Calculated properties

α-Al<sub>2</sub>O<sub>3</sub> (space group R-3c, No. 167), O self-interstitial next to Cl on the O site, charge 0, spin 1/2, about C1 symmetry, nucleus: Cl with 4 Al at 2.16 to 2.31 Å, part of the defect, 3.12 Å from the atom with the most spin by DD-PBE0 on HSE06 geometries (remark: this charge is never the stable one; the isotropic part lacks core polarization) => a<sub>iso</sub>(³⁵Cl) -3.06 MHz, anisotropic ³⁵Cl hyperfine parameter b (A∥ = a + 2b) 0.14 MHz